DFT results

At the PBEsol level, TiNb₂GaC₃ (R3m) shows a volume of 11.9 A^3/atom. At the evGW0@r2SCAN level, YSc6AlN8 (Cmmm) shows a calculated electronic band gap of 1.08 eV. At the optB86b-vdW level, LaTiNi₂ (Amm2) (remark: doubtful: the average over energy may be far from the value at the Fermi level itself, and can even change the other way) shows a near-Fermi-level density of states (DOS, window half-width ≈ 0.2 eV) of 1.081 states/eV per atom. According to HSE06, YScO₄ (Cm) (at 6 GPa) has a calculated smallest direct gap of 5.736 eV. According to PBEsol, TaO₂F (Imma) has a volume of 15.2 A^3/atom. At the PBEsol level, Ba₂Zn₄BiP₃ (C222) shows an E_f of -0.44 eV atom⁻¹. At the PBEsol level, Rh₃Sn (I4/mmm) (-3% biaxial strain in the (100) plane) shows a near-Fermi-level density of states (DOS, window half-width ≈ 0.2 eV) of 1.309 states/eV per atom, a ⟨vF⟩ of 2.034 10⁵ m/s, an elastic strain energy of 29.63 meV per atom and an average in-plane normal stress (+ tensile, − compressive) of -11.21 GPa. According to SCAN, Mg₂HgZn₂Te₅ (I4̄m2) (at 1.5 GPa) has a calculated smallest direct gap of 1.340 eV. According to rev-vdW-DF2, W₂Al (I4/mcm) has a volume of 15.3 A^3/atom. According to PBEsol, K₂PdO₂ (Immm) has a calculated electronic band gap of 1.43 eV. According to PBEsol, Y₃CuSnS₇ (P6₃) (+1% biaxial strain in the (0001) plane) has a calculated smallest direct gap of 1.642 eV. At the HSE06 level, Mg2ZnO3 (I4/mmm) (+0.8% uniaxial strain along [001]) shows a calculated smallest direct gap of 5.143 eV.